Simulation summary

substrate-free ZrO2 film 3 cation layers thick, cut parallel to the (011) plane of the antipolar Pbca crystal, Miller indices referred to a 10.1 × 5.3 × 5.1 Å cell, clean surface by PBEsol on r²SCAN+rVV10 geometries (remark: not checked against measurements; the film left that phase as it relaxed, and what it became depends on the search) → surface excess energy per unit area relative to the parent crystal, averaged over both sides 1.368 J/m^2, E − E(bulk monoclinic P21/c) 1089.4 meV per cation, size of the vacuum-level shift from one face to the other 0.01 eV
free-standing (001) slab of polar orthorhombic (Pca21) Hf0.5Zr0.5O2 with 6 cation layers, polar axis c, Hf and Zr in alternate planes, at +3% biaxial strain, bare, faces named by its polarization as cut by one-shot HSE06 on r²SCAN+rVV10 orbitals and geometries (remark: not checked against measurements; the film left that phase as it relaxed, and what it became depends on the search) → slab excess energy over the equally strained bulk, divided by the combined area of both faces 1.222 J/m^2, total energy minus that of the strain-free bulk P21/c structure 502.3 meV per cation
polar o-HfO2 (011) (bulk Pmn2_1, free-standing slab, 5 cation layers), indexed on a 3.4 × 5.1 × 3.8 Å cell, with 4 H2O taken up on each face per 43 Å² cell, faces named by its polarization as cut by LDA on r²SCAN+rVV10 geometries (remark: not checked against measurements; the film left that phase as it relaxed, and what it became depends on the search) → slab energy in excess of the bulk crystal and free H2O at 0 K, divided by the total area of both surfaces -1.035 J/m^2, relative energy (references: bulk monoclinic P21/c and free H2O, 0 K) -179.7 meV per cation